Simulation summary

A15 V3Pd [Pm-3n], Na substituting for V, 1 in 24 by HSE -> substitution energy E_sub 3.00 eV
rhombohedral Al₆C₃N₂ [R3̄m], Pb_Al (next to 3 C), 1/18 substitution by HSE (remark: doubtful: it includes the strain energy of another functional's geometry) -> substitution energy E_sub 5.51 eV
monoclinic Sc₂Se₃ [C2/c], Pb_Sc (site 1 of 2), 1/12 substitution by SevenNet-l3i5 (machine-learned potential) -> substitution energy E_sub 3.72 eV
alpha-PbO2-type SnO2 [Pbcn], Lu substituting for Sn, 1 in 8 by HSE (remark: doubtful: it includes the strain energy of another functional's geometry) -> substitution energy E_sub -1.95 eV
tetragonal Au₅GeIn [P4/mmm], Sn_In, 1/4 substitution by GGA-PBEsol -> substitution energy E_sub 0.27 eV
TiV5Sb2 [P-4m2], Si substituting for Sb, 1 in 8 by GGA-PBEsol -> substitution energy E_sub -0.75 eV
α-Y, Zr_Y, 1/36 substitution by r²SCAN -> substitution energy E_sub 0.42 eV
hexagonal InN₂Y₃ [P6₃/mmc], Bi_Y (3-fold site), 1/18 substitution by r²SCAN -> substitution energy E_sub 2.56 eV